Calculated properties

Q: What does GFN1-xTB (tight binding) give for TiWS3Se (space group R3m, No. 160) (remark: doubtful: it relaxed to a cell whose proportions differ from the given one's by over 8%)?
A: The lowest optical phonon at the zone centre (negative if imaginary) is 19.97 cm⁻¹.

Task: estimate the r2SCAN+D4 result for La2Mg5Si3 (space group P4mm, No. 99).
Answer: reflectance at 589 nm 51.59 %, refractive index at 589 nm 3.419, extinction coefficient at 589 nm 2.953, refractive index at 193 nm 0.835 and extinction coefficient at 193 nm 2.096

Task: estimate the PBEsol result for TiFe4Ir (space group F-43m, No. 216) (uniaxial [001] strain of -2.4%).
Answer: calculated band gap 0.00 eV

Q: What does PBEsol+DMFT give for Hf4ZrTi3O4 (space group Cm, No. 8)?
A: The calculated band gap is 0.00 eV.

Q: What does rev-vdW-DF2 give for Zr2TiS6 (space group P-31m, No. 162)?
A: The bulk modulus is 39 GPa.

Task: estimate the MACE-MPA-0+D3(BJ) (machine-learned potential) result for Ge2S3H2 (space group R-3, No. 148) (at 1.5 gigapascals).
Answer: volume 18.2 Å³/atom

Q: What does r2SCAN give for Ca2TiS2Se2 (space group I4/mmm, No. 139) (using the Ca2HfS2Se2 cell parameters)?
A: The mean distance to the nearest neighbour is 2.619 Å and the mean distance from the Ti site to its 6 nearest neighbours is 2.479 Å.

Q: What does HSE06 give for LaCoNb2O7Br (space group P4/mmm, No. 123) (+1.5% isotropic strain within the (001) plane)?
A: The largest spin moment on one atom is 2.701 μB.

Q: What does r2SCAN give for Na2Sb2SeS3 (space group R-3m, No. 166)?
A: The volume is 23.5 Å³/atom.

Task: estimate the PBEsol result for KHgN3O6 (space group R3, No. 146).
Answer: calculated smallest direct gap 2.013 eV

Task: estimate the r2SCAN+D3(BJ) result for C8H18N2Te4 (space group C2/m).
Answer: formation energy 0.00 eV/atom

Q: What does PBEsol+SOC give for V4Mo3Ru (space group P4/mmm)?
A: The density of states within about 0.2 eV of the Fermi level is 0.636 states/eV per atom.

Task: estimate the HSE06 result for CdAlCl5 (space group Immm, No. 71).
Answer: formation energy -1.26 eV/atom

Q: What does SevenNet-l3i5 (machine-learned potential) give for Nb2Ni2Zn3 (space group C2/m) (+2% uniaxial strain along [010], other dimensions held)?
A: The energy relative to the unstrained cell is 3.500 meV/atom and the uniaxial stress, positive in tension is 3.808 GPa.

Task: estimate the SevenNet-0 (machine-learned potential) result for Ti5Pb3 (space group P63/mcm, No. 193).
Answer: formation energy -0.03 eV/atom

Task: estimate the LDA result for Mn2Ir3Zn (space group P4/mmm, No. 123) (remark: not the ground state).
Answer: density of states within about 0.2 eV of the Fermi level 0.998 states/eV per atom, spin polarisation near the Fermi level 5.11 % and largest spin moment on one atom 0.291 μB

Q: What does PET-OMat-S (machine-learned potential) give for Y2O2Te (space group I4/mmm) (-1% biaxial strain in the (110) plane)?
A: The energy relative to the unstrained cell is 1.788 meV/atom and the mean in-plane stress, positive in tension is -1.533 GPa.

Q: What does PBEsol give for Hg2PbSiP4 (space group I-4, No. 82)?
A: The formation energy is 0.06 eV/atom.

Q: What does SevenNet-0 (machine-learned potential) give for SrNi2Sb2 (space group I4/mmm, No. 139)?
A: The volume is 21.7 Å³/atom.

Task: estimate the WC result for Rb2AgLaCl6 (space group Fm-3m, No. 225) (using the Cs2AgLaCl6 cell parameters).
Answer: calculated band gap 3.35 eV

Task: estimate the rVV10 result for MoSeTe (space group P3m1, No. 156).
Answer: volume 23.8 Å³/atom

Q: What does HSE06 give for ZrSnSe2Te2 (space group P-3m1, No. 164) (using the ZrPtSe2Te2 cell parameters)?
A: The density of states within about 0.2 eV of the Fermi level is 0.145 states/eV per atom.

Task: estimate the PBEsol result for In2Al4As3P3 (space group P3m1, No. 156).
Answer: transverse speed of sound in a polycrystal 3.084 km/s and elastic Debye temperature 358.4 K

Task: estimate the revTPSS result for FePd2Ni (space group P2/m, No. 10) (at 4 gigapascals).
Answer: net magnetic moment 1.10 μB/atom

Q: What does r2SCAN give for Mg4YSe5 (space group I4/mmm, No. 139) (using the Mg4ScSe5 cell parameters)?
A: The density of states within about 0.2 eV of the Fermi level is 0.175 states/eV per atom.

Task: estimate the rev-vdW-DF2 result for Mn2CoS2O4 (space group Cm, No. 8) (uniaxial [010] strain of -0.8%).
Answer: calculated band gap 0.00 eV

Task: estimate the r2SCAN result for BeCuGaS3 (space group Cc, No. 9).
Answer: mean distance from the S site to its 4 nearest neighbours 2.235 Å

Q: What does optB86b-vdW give for TaTi2Se6 (space group C2/m, No. 12) (-3.6% isotropic strain within the (001) plane)?
A: The density of states within about 0.2 eV of the Fermi level is 0.444 states/eV per atom.

Q: What does PET-MAD-S 1.6 (machine-learned potential) give for Sc2PSe (space group Pmmn, No. 59)?
A: The lowest optical phonon at the zone centre (negative if imaginary) is 96.94 cm⁻¹.

Task: estimate the r2SCAN result for TiW2AlC2 (space group P63/mmc, No. 194) (+1.5% isotropic strain within the (0001) plane).
Answer: density of states within about 0.4 eV of the Fermi level 0.417 states/eV per atom, energy relative to the unstrained cell 8.158 meV/atom and mean in-plane stress, positive in tension 6.988 GPa

Q: What does PBEsol give for HfTiMo2Si8 (space group P2, No. 3)?
A: The formation energy is -0.56 eV/atom.

Q: What does rev-vdW-DF2 give for HfZrSnSe6 (space group P312, No. 149)?
A: The bulk modulus is 31 GPa.